Calculated properties

Q: What does r²SCAN give for the F-O complex (off-center substitutional F at the Ru site, interstitial O) in Ru [P6₃/mmc] (supercell: 96 sites, separation: 3.36 Å, shared host neighbors: none, Ru neighbors: 3 for F, 4 for O)?
A: The shortest oxygen-ruthenium distance is 1.89 Å.